DFT results

Within hybrid DFT (HSE06), Mg<sub>5</sub>Ni [P-62m, #189] is found to have a near-Fermi-level density of states (DOS, window half-width ≈ 0.4 eV) of 0.328 states/eV per atom.

The Hf<sub>Zr</sub> defect in Y<sub>4</sub>ZrSi<sub>3</sub> [P-31m, #162] (on 1 of 4 sublattice sites) was studied in SCAN, where its near-Fermi-level density of states (DOS, window half-width ≈ 0.4 eV) equals 0.669 states/eV per atom.

Within vdW-DF-C09, Pt<sub>2</sub>Ni [I4<sub>1</sub>/amd, #141] is found to have a near-Fermi-level density of states (DOS, window half-width ≈ 0.4 eV) of 1.513 states/eV per atom, a degree of spin polarisation around E<sub>F</sub> of -32.40 % and a maximum spin magnetic moment on a single atom of 0.724 μ_B.

Within DFT (r2SCAN), the I<sub>Se</sub> defect in rock-salt scandium monoselenide (on 1 of 16 sublattice sites) is found to have a near-Fermi-level density of states (DOS, window half-width ≈ 0.4 eV) of 0.632 states/eV per atom.

Within r²SCAN+rVV10, the Na<sub>Fe</sub> defect in L12-ordered Fe<sub>3</sub>Pt (on 1 of 24 sublattice sites) (remark: doubtful: the cells may differ in a second way, such as a distortion that only some of them made, so their differences needn't come from the stated change) is found to have a near-Fermi-level density of states (DOS, window half-width ≈ 0.4 eV) of 0.733 states/eV per atom, a degree of spin polarisation around E<sub>F</sub> of -71.49 %, a net spin magnetisation per cell of 71.39 μ_B and a maximum spin magnetic moment on a single atom of 3.241 μ_B.

Within DFT (r2SCAN), the Nb<sub>Sc</sub> defect in Sc<sub>2</sub>Zn<sub>3</sub>In<sub>3</sub> [Pmmm, #47] (on 1 of 8 sublattice sites) is found to have a near-Fermi-level density of states (DOS, window half-width ≈ 0.4 eV) of 0.391 states/eV per atom.

Within DFT (r2SCAN), the neutral V<sub>Si</sub> defect (site 1 of 2) in ordered Sn<sub>0.6</sub>Si<sub>0.4</sub> [Imma, #74] (simulation box of 30 atoms) (remark: doubtful: a label or description may not fit the structure that was computed) is found to have a near-Fermi-level density of states (DOS, window half-width ≈ 0.4 eV) of 0.206 states/eV per atom.

Within N12, Ba<sub>4</sub>MgIn [P4/mmm, #123] is found to have a near-Fermi-level density of states (DOS, window half-width ≈ 0.4 eV) of 1.046 states/eV per atom.

The Co<sub>Cu</sub> defect (next to 8 In and 2 Ni) in NiAgCu<sub>2</sub>In<sub>8</sub> [C222, #21] (on 1 of 6 sublattice sites) was studied in r²SCAN+rVV10, where its near-Fermi-level density of states (DOS, window half-width ≈ 0.4 eV) equals 0.396 states/eV per atom.

Within hybrid DFT (HSE06), the neutral V<sub>Ca</sub> defect (next to 1 Al, 6 Ca and 7 Mg) in Ca<sub>6</sub>Mg<sub>5</sub>Al [C2/m, #12] (simulation box of 24 atoms) is found to have a near-Fermi-level density of states (DOS, window half-width ≈ 0.4 eV) of 0.610 states/eV per atom.

Within r²SCAN+SOC, Si substituting for Ga (site 1 of 3) in Sr2Cu3Ga4Ge [P-4m2] (6.25% Si) is found to have a near-Fermi-level density of states (DOS, window half-width ≈ 0.4 eV) of 0.355 states/eV per atom.

Within DFT-PBEsol, the neutral V<sub>Te</sub> defect (next to 2 Hf and 1 Ti) in a sheet of Hf<sub>2</sub>ZrTiTe<sub>8</sub> (simulation box of 36 atoms) is found to have a near-Fermi-level density of states (DOS, window half-width ≈ 0.4 eV) of 0.393 states/eV per atom.

Within r²SCAN+D3(BJ), the neutral V<sub>Mo</sub> defect (site 1 of 2) in Ta<sub>3</sub>Mo<sub>2</sub> [P4/mmm, #123] (simulation box of 40 atoms) is found to have a near-Fermi-level density of states (DOS, window half-width ≈ 0.4 eV) of 0.881 states/eV per atom.

The Ge<sub>C</sub> defect in 211 MAX phase Nb<sub>2</sub>AlC (on 1 of 8 sublattice sites) was studied in optB88-vdW, where its near-Fermi-level density of states (DOS, window half-width ≈ 0.4 eV) equals 0.417 states/eV per atom.

The neutral V<sub>Y</sub> defect (next to 2 Cu and 5 Pd) in Y<sub>4</sub>Pd<sub>3</sub>Cu [Pmm2, #25] (simulation box of 32 atoms) was studied in HSE12s, where its near-Fermi-level density of states (DOS, window half-width ≈ 0.4 eV) equals 0.592 states/eV per atom.

eta-Fe<sub>5</sub>Si<sub>3</sub> was studied in r²SCAN+rVV10, where its near-Fermi-level density of states (DOS, window half-width ≈ 0.4 eV) equals 0.689 states/eV per atom, its degree of spin polarisation around E<sub>F</sub> equals -60.40 % and its maximum spin magnetic moment on a single atom equals 2.275 μ_B. Measurements on Fe5Si3 (P63/mcm) find an ordered moment of 1.05 μB (Mn5Si3 type, for Fe, one of two inequivalent Fe sites).

Within DFT-PBEsol, Ti2V4Co5Ir [Imm2] is found to have a near-Fermi-level density of states (DOS, window half-width ≈ 0.4 eV) of 1.105 states/eV per atom, a degree of spin polarisation around E<sub>F</sub> of 36.78 %, a maximum spin magnetic moment on a single atom of 1.231 μ_B and a mixing enthalpy with respect to Immm Ti<sub>6</sub>Co<sub>5</sub>Ir and Immm V<sub>6</sub>Co<sub>5</sub>Ir of 12.46 meV/atom.

The Ge<sub>In</sub> defect in Pt<sub>7</sub>In [Fm-3m, #225] (on 1 of 4 sublattice sites) was studied in DFT-PBEsol, where its near-Fermi-level density of states (DOS, window half-width ≈ 0.4 eV) equals 1.008 states/eV per atom.

ZrTiZnGa [I-4m2, #119] was studied in DFT (r2SCAN), where its near-Fermi-level density of states (DOS, window half-width ≈ 0.4 eV) equals 0.718 states/eV per atom.

Within DFT-PBEsol, the neutral V<sub>Cu</sub> defect in SrCaCu<sub>2</sub>P<sub>2</sub> [P-3m1, #164] (simulation box of 24 atoms) is found to have a near-Fermi-level density of states (DOS, window half-width ≈ 0.4 eV) of 0.174 states/eV per atom.

Within optPBE-vdW, CaNi5Al7 [C2] is found to have a near-Fermi-level density of states (DOS, window half-width ≈ 0.4 eV) of 0.479 states/eV per atom.

Within OFR2, Zr<sub>4</sub>MgTi<sub>11</sub>Ru<sub>8</sub> [I4mm, #107] is found to have a near-Fermi-level density of states (DOS, window half-width ≈ 0.4 eV) of 0.742 states/eV per atom.

The neutral V<sub>Hf</sub> defect in HfZrSe<sub>3</sub>Te [P-3m1, #164] (simulation box of 36 atoms) was studied in OFR2, where its near-Fermi-level density of states (DOS, window half-width ≈ 0.4 eV) equals 0.369 states/eV per atom.

The Mn<sub>Cr</sub> defect (site 1 of 3) in Cr<sub>3</sub>HfTi<sub>2</sub>N<sub>6</sub> [P3m1, #156] (on 1 of 12 sublattice sites) was studied in DFT (r2SCAN), where its near-Fermi-level density of states (DOS, window half-width ≈ 0.4 eV) equals 0.270 states/eV per atom, its degree of spin polarisation around E<sub>F</sub> equals -6.79 %, its net spin magnetisation per cell equals 33.39 μ_B and its maximum spin magnetic moment on a single atom equals 3.968 μ_B.

The Si<sub>Sb</sub> defect in Y<sub>2</sub>Sb [I4/mmm, #139] (on 1 of 10 sublattice sites) was studied in hybrid DFT (HSE06), where its near-Fermi-level density of states (DOS, window half-width ≈ 0.4 eV) equals 0.871 states/eV per atom.

Within DFT (r2SCAN), the neutral Ge<sub>i</sub> defect in NbGeAs [P4/nmm, #129] (simulation box of 24 atoms) is found to have a near-Fermi-level density of states (DOS, window half-width ≈ 0.4 eV) of 0.352 states/eV per atom.

Within r²SCAN+rVV10, the neutral Hf<sub>Ni</sub> defect in HfNiGe<sub>2</sub> [P4/nmm, #129] (simulation box of 32 atoms) is found to have a near-Fermi-level density of states (DOS, window half-width ≈ 0.4 eV) of 0.489 states/eV per atom.

The Hf<sub>Nb</sub> defect in niobium hemicarbide (Nb<sub>2</sub>C) [P-3m1, #164] (on 1 of 18 sublattice sites) was studied in DFT (r2SCAN), where its near-Fermi-level density of states (DOS, window half-width ≈ 0.4 eV) equals 0.442 states/eV per atom.

Ca<sub>2</sub>TiPd<sub>3</sub>Sb<sub>4</sub> [C222, #21] was studied in DFT-PBEsol, where its near-Fermi-level density of states (DOS, window half-width ≈ 0.4 eV) equals 0.486 states/eV per atom, its degree of spin polarisation around E<sub>F</sub> equals 6.54 % and its maximum spin magnetic moment on a single atom equals 0.205 μ_B.

Within hybrid DFT (HSE06), the Sn<sub>Zn</sub> defect (5-fold site) in CaZn<sub>2</sub>Al<sub>2</sub> [P4/nmm, #129] (dopant: Sn, 25%) is found to have a near-Fermi-level density of states (DOS, window half-width ≈ 0.4 eV) of 0.229 states/eV per atom.

Within r²SCAN+D3(BJ)-ATM, Sc<sub>4</sub>AsSbBi<sub>2</sub> [P2/m, #10] is found to have a near-Fermi-level density of states (DOS, window half-width ≈ 0.4 eV) of 0.195 states/eV per atom.

Within DFT (r2SCAN), La<sub>2</sub>BiO<sub>2</sub> [I4/mmm, #139] is found to have a near-Fermi-level density of states (DOS, window half-width ≈ 0.4 eV) of 0.166 states/eV per atom.